Calculated properties

r2SCAN+rVV10 predicts that the etch step PF3(g) → F (on 1 In) + PF2 (on 1 As) (PF3 breaking its P-F bond) on bare InAs(110) (1.57 nm² cell) (remark: not checked against measurements) has an E_ads of the reactant (negative if bound) of -0.44 eV and a ΔE (separated reactants → product) of 0.04 eV.

ωB97M-V/SMD//B3LYP-D4 gives the aqueous oxidation of the Si-H bond of Si(OH)3-H by H2O2 with F⁻ (3 additional explicit water molecules, 1 M preassociated etchant, stepwise oxidation) (remark: this method missed its lab check; the change with temperature is unreliable; probably too high, as this functional overestimates saddles with a long O-O bond) a ΔG‡ at 80 °C (maximum rise in G from the reactants or any prior minimum) of 113.1 kJ/mol and a log10 of the reaction rate per bond in 1/s from the Eyring equation at 80 °C with the preassociated etchant complex at 1 M of -3.9.

r²SCAN gives an O atom (bonded to 1 In and 2 Ga; 1.82 Å from the defect) at interstitial H (charge -1; as a hydroxyl; nearest metals Zn at 2.6 Å, In at 2.6 Å, Ga at 2.6 Å, Zn at 2.6 Å and Ga at 2.7 Å) in amorphous multicomponent oxide with In, Ga and Zn cations in a mole ratio of 5:1:3 (remark: not checked against measurements; a learned potential made the glass; it may ionize in a larger cell; metals trap two of the electrons, and in HSE06 such forms are almost never as stable as charge +1; includes a lasting rearrangement of the glass; without the cell's charged background, about 0.2 eV higher per unit of positive charge; with the core hole its sign may differ) an initial-state O 1s core-level shift (CLS) from the mean O binding energy in the defect-free film of 0.76 eV and an initial-state O 1s core-level binding energy shift relative to the same atom in the defect-free structure of 0.16 eV.

HSE06 on r2SCAN geometries gives an O atom (bonded to 3 Ga; 2.77 Å from the defect) at an O vacancy holding one H (charge -1; as H on metal; the missing O was bonded to 2 Ga and 2 Zn; nearest metals Ga at 1.6 Å, Zn at 1.7 Å, Zn at 2.0 Å, Ga at 2.5 Å and Zn at 3.4 Å) in amorphous InGaZnO4 (cooled at 3 K/ps) (remark: such values missed their lab check; a learned potential made the glass; it may ionize in a larger cell; metals trap two of the electrons, and in HSE06 such forms are almost never as stable as charge +1) an oxygen-17 quadrupolar coupling C_Q of 6.41 MHz.

r2SCAN+rVV10 on rev-vdW-DF2 geometries gives an ordered monolayer of the carboxylic acid C19H38O2 (R-COOH → RCOO* + H*, R = octadecyl, H* on a surface anion) on bare rutile TiO2(110) (remark: not checked against measurements; sensitive to the slab's thickness; a small difference, which magnifies errors; at one density or more, not every molecule is bonded to the surface; at one density or more, protons moved, so the layer isn't quite the equation's product) a ΔE per added molecule (3.49 → 5.23 molecules/nm², ΔE < 0 favorable) of -2.3 eV.

r2SCAN on HSE06 geometries gives the Zn_Si–Co_i complex in diamond cubic silicon (charge 0, spin 1/2, about Cs symmetry, nucleus: Si with 3 Si at 2.33 to 2.37 Å, 1 Zn at 2.44 Å and 1 Co at 2.64 Å, 2.64 Å from the atom with the most spin, mean of 2 alike) (remark: the ground state is unsure; may be spin-contaminated; the isotropic part lacks core polarization) a ²⁹Si a_iso of -32.0 MHz and an axial spin-dipolar term b of the ²⁹Si A-tensor (A∥ = a_iso + 2b) of 2.95 MHz.

r2SCAN+rVV10 gives the reaction O-H* + GaCl3 → O-GaCl2* + HCl (first ligand exchange) on hydroxylated monoclinic HfO2(-111), with 2.3 terminal OH and 2.3 bridging OH per nm² (1.31 nm² cell) (remark: not checked against measurements) an E_ads before reaction (negative = bound) of -2.75 eV, a net energy change from isolated reactants to isolated products of -1.32 eV, a ΔE_rxn from separated reactants to products still adsorbed on the surface of -1.94 eV and a ΔE_des (gaseous product) of 0.62 eV.

ωB97M-V//ωB97X-D3(BJ) gives the gas-phase dissociation Mo(vtms)(CO)4⁺ → Mo(CO)4 + SiMe3(vinyl)⁺ (vtms: vinyltrimethylsilane) (remark: not checked against measurements; far from the other functionals; a structure keeps a stray imaginary mode) an E_diss at 0 K of 3.61 eV.

harmonic transition-state theory on r2SCAN+rVV10//rev-vdW-DF2 gives decomposition of adsorbed CH3OH to adsorbed CH3 and adsorbed OH on Mo(110) with 5.3 preadsorbed Cl atoms per nm² (periodic surface cell of 1.12 square nanometres) (remark: the same calculation in rev-vdW-DF2 missed its lab check on clean surfaces' barriers; the layer rearranges into a higher form than its reference, and a lower one may exist; a structure isn't fully relaxed; a lower path, on which other bonds change too, may exist) a log10 of the reverse rate constant in s⁻¹ at 300 °C, per site at unit coverages of -8.2.

HSE predicts that C_O near the a-Al2O3/a-InGa3Zn2O8 interface (d_int = 5.9 Å (in a-InGa3Zn2O8, from interface #1)) (remark: one site in one model; one charge is only metastable; the glass itself may hold the carrier; includes a wider rearrangement of the stack; an unsure charge correction; this method missed its lab check) has a +6/+4 trap level above the valence band edge of amorphous InGa3Zn2O8 of 3.79 eV.

r²SCAN gives the C_As–V_B complex in zinc blende boron arsenide (charge-state-specific ground-state geometry) (remark: the spin is unsure; not checked against measurements) a minimum eigenvalue of the elastic dipole tensor P(q = -1), electron chemical potential at the VBM (positive for a defect that expands the host) of -15.9 eV, an intermediate principal value of the elastic dipole tensor (positive = expansive) for charge state -1, Fermi level at the VBM of -15.9 eV and a most positive principal value of the elastic dipole tensor for charge state -1, Fermi level pinned at the VBM (positive for an expansive defect) of -0.3 eV.

PBEsol on HSE06 geometries gives a V_O center in zircon-type ZrSiO4 (charge +1, spin 1/2, about Cs symmetry, nucleus: Zr with 7 O at 2.08 to 2.23 Å, 3.13 Å from the atom with the most spin) (remark: this charge is never the stable one) an e²qQ/h (⁹¹Zr) of -39.5 MHz and a spin density integrated over the atom's Voronoi cell of 0.056 electrons.

transition-state theory on HSE06-D3(BJ)//r2SCAN+rVV10 with a ωB97M-V cluster correction predicts that the etch step (*N)3Si(NH2) + HCl(g) → (*N)2SiCl(NH2) + *NH (HCl breaking the Si-N back bond) on β-Si3N4(10-10) with 4.5 NH2 and 4.5 NH per nm² (1.32 nm² cell) (remark: r2SCAN+rVV10 missed its lab check on barriers; a higher saddle may lie on the way; the saddle covers only a later part of the step) has a log10 of the forward rate per vacant site (s⁻¹) from the gas at a reactant partial pressure of 1 Torr and 600 °C of -3.4.

r2SCAN+rVV10 gives O3 adsorbate on a bare α-Al2O3(1-102) slab (molecularly adsorbed at 0.82 per nm²) (remark: the gap nearly closes, so it's sensitive to the cell and method) an electronic adsorption energy ΔE_ads, exothermic negative of -1.38 eV.

r2SCAN+rVV10 gives antipolar orthorhombic (Pbca) Hf0.5Zr0.5O2 with Ga on 12.5% of the cation sites and compensating vacancies on 3.12% of the O sites (clamped to the polar phase's (001) plane at -2% biaxial strain, in its own lowest orientation, one quasi-random Hf14Zr14Ga4O62 cell) (remark: not checked against measurements) an energy referenced to the polar Pca21 film of -5.8 meV per formula unit.

r2SCAN+rVV10 predicts that an isolated slab with 5 metal-atom layers built from bulk antipolar Pbca ZrO2 in the (211) orientation (Miller indices refer to a 10.1 × 5.3 × 5.1 Å cell, 4 O per 91 Å² cell on each surface replaced by 2 F each) (remark: not checked against measurements) has a CN_eff (cation layer 1 from the surface, two-face average) of 6.3, a CN_eff (cation layer 2 from the surface, two-face average) of 6.8 and a CN_eff (cation layer 3 from the surface, two-face average) of 6.8.

HSE06 on r2SCAN geometries predicts that an O atom (bonded to 2 In and 1 Ga at 1.86 to 2.14 Å) (the highest in coupling of 3 such) in amorphous multicomponent oxide with In, Ga and Zn cations in a mole ratio of 2:3:1 (quenched structure 3, no defects) (remark: such values missed their lab check; a learned potential made the glass) has an oxygen-17 quadrupolar coupling C_Q of 5.27 MHz.

HSE predicts that a near-interface O vacancy with 2 N substituted for 2 O beside it, for amorphous SiO2 on amorphous InGaZnO4 (d_int = 1.6 Å (in a-SiO2, from interface #1)) (remark: one site in one model; a metastable level; includes a wider rearrangement of the stack; an unsure charge correction; this method missed its lab check) has a +6/+5 trap level above the valence band edge of amorphous InGaZnO4 of 0.78 eV.

r²SCAN gives vacancy-assisted Sb migration in titanium disilicide (TiSi2) [Fddd] (substitutional on the Si site, paired with V_Si, lattice parameters a < b < c) (remark: not checked against measurements) a solute–vacancy binding energy (positive = attractive) of 0.51 eV.

PBEsol on r2SCAN geometries gives an extra Ni atom in low-density amorphous SiO2 (electron chemical potential at midgap) (remark: not checked against measurements; the glass is a bond-switching model; a higher charge may be more stable) a stable charge state q of 1 e.

RPBE//r2SCAN+rVV10 gives the etch step (*O)3SiF + ClF3(g) → (*O)2SiF2 + *OClF2 (ClF3 breaking the Si-O back bond) on α-cristobalite SiO2(101) with 4.9 F per nm² (1.63 nm² cell) (remark: not checked against measurements) a reaction energy at the most favourable site found (product relative to separated reactants) of 0.95 eV.

HSE06 on r2SCAN geometries predicts that an O atom (bonded to 2 Ga and 1 Zn; to 2 Ga without the defect; 3.54 Å from the defect) at interstitial H (charge -1; as H on metal; nearest metals Ga at 1.6 Å, Zn at 2.1 Å, Ga at 2.3 Å, Ga at 2.9 Å and Ga at 3.1 Å) in non-crystalline Ga-Zn oxide of metal composition Ga:Zn = 2:1 (remark: such values missed their lab check; a learned potential made the glass; usually not the lowest form at this charge; includes a lasting rearrangement of the glass) has an oxygen-17 quadrupolar coupling C_Q of 3.62 MHz.

r²SCAN predicts that Si diffusion along the coincidence interface of Cu(111) with bcc Ta(110) (coincidence lattice with 14:10 surface cells, θ = 10.2°, ε(Ta) = 3.1%, -2.7%) (remark: this method missed its lab check; an idealized interface; may depend on the cell's width) has an E_a along [-101], with any defect formation energy included of 1.49 eV, an E_a along [1-21], with any defect formation energy included of 1.49 eV, a change in diffusion activation energy from bulk to boundary (direction of lowest activation energy) of -0.32 eV and an activation energy in the easiest direction minus the bulk value, plus the segregation energy of -0.73 eV.

DD-PBE0 on HSE06 geometries predicts that the F_O–Zr_La complex in hexagonal lanthanum oxide [P-3m1] (charge -1, spin 1/2, on the O site with 6 La at a mean 2.73 Å, about C1 symmetry, nucleus: O with 4 La at 2.31 to 2.38 Å, 2.38 Å from the atom with the most spin) (remark: the cell is far too small for this state) has an isotropic hyperfine interaction with the oxygen-17 nucleus of -2.09 MHz, a ¹⁷O anisotropic HFCC A_aniso (A∥ = A_iso + 2A_aniso) of -3.76 MHz, an oxygen-17 quadrupole coupling constant (QCC) of 0.91 MHz and a spin density integrated over the atom's Voronoi cell of 0.073 electrons.

optB88-vdW//rev-vdW-DF2 gives F loss from HfF4* to give HfF3* and F* on the Si-terminated (210) facet of HfSi (axis convention b < c < a) (remark: this method puts whole depositions too far uphill) a reaction energy with each species adsorbed separately of 0.43 eV.

HSE06 on r2SCAN geometries gives an O atom (bonded to 1 In and 2 Ga; 3.44 Å from the defect) at an O vacancy (charge 0; the missing O was bonded to 1 In and 2 Ga; nearest metals Ga at 1.2 Å, In at 2.2 Å, Ga at 2.6 Å, Ga at 2.8 Å and Ga at 3.5 Å) in non-crystalline In-Ga oxide of metal composition In:Ga = 1:2 (remark: such values missed their lab check; a learned potential made the glass) an oxygen-17 quadrupolar coupling C_Q of 5.25 MHz.

r²SCAN predicts that a Zn atom (bonded to 4 O; 3.92 Å from the defect) at an O vacancy (charge +2; the missing O was bonded to 1 In, 1 Ga and 1 Zn; nearest metals In at 2.2 Å, Ga at 2.3 Å, Zn at 2.4 Å, Zn at 3.2 Å and Zn at 3.3 Å) in amorphous multicomponent oxide with In, Ga and Zn cations in a mole ratio of 1:1:2 (remark: not checked against measurements; a learned potential made the glass; without the cell's charged background, about 0.2 eV higher per unit of positive charge; with the core hole its sign may differ) has an initial-state Zn 1s core-level shift (CLS) from the mean Zn binding energy in the defect-free film of -0.02 eV and an initial-state Zn 1s core-level binding energy shift relative to the same atom in the defect-free structure of 0.02 eV.

RPBE//rev-vdW-DF2 gives Cp adsorbed on Ir(211) precovered with 5.5 O per nm² (periodic surface cell of 1.09 square nanometres) (remark: the same calculation in rev-vdW-DF2 missed its lab check on clean surfaces) a ΔE_form (ref. CH4(g) and H2(g)) of 6.33 eV and a change in adsorption energy relative to the clean surface (positive = weaker binding) of 1.41 eV.

RPBE gives vacancy-mediated diffusion of substitutional Ag paired with a vacancy on the Ni sublattice along the Σ3 (111)[1-10] symmetric tilt boundary of CsCl-type NiAl (remark: not checked against measurements; a lower path may exist) a barrier height for diffusive migration along [1-10] of 2.55 eV, a barrier height for diffusive migration along [11-2] of 2.55 eV, an excess migration barrier over bulk for the easiest direction of 0.22 eV and a migration barrier in the easiest direction minus the bulk's, plus the segregation energy of -0.64 eV.

r2SCAN+rVV10 predicts that a regular Si-O bond near the interface of HfO2/SiO2 on Si0.75Ge0.25(001) strained to Si (1.7 Å into the amorphous SiO2 from interface 1, the upper (001) face of Si0.75Ge0.25 against SiO2, total charge 0, reaction: among the atoms of Si-O + H2, a step that breaks Hf-H and H-H and forms O-H and Si-H) (remark: one path at one site in one model; not checked against measurements) has a reaction energy, ΔE of 2.01 eV.

r²SCAN gives the Si_C–V_C complex in 4H-silicon carbide (h and k C sites, moment 1 μB for q = +1 and 0 μB for q = 0, metastable structure for q = +1) a ΔQ (+1/0) of 1.76 amu^½ Å and a largest atom displacement on changing charge state, +1/0 of 0.19 Å.

binary-encounter-Bethe (BEB) theory on G0W0 levels//ωB97X-D3(BJ) gives gaseous Sb(SH)3 (name: tris(sulfanyl)antimony) (remark: not checked against measurements) a Maxwellian EII rate coefficient at kT_e = 2 eV of 8.4e-16 m³/s, a Maxwellian EII rate coefficient at kT_e = 3 eV of 6e-15 m³/s, a Maxwellian EII rate coefficient at kT_e = 5 eV of 3.4e-14 m³/s and a Maxwellian EII rate coefficient at kT_e = 10 eV of 1.5e-13 m³/s.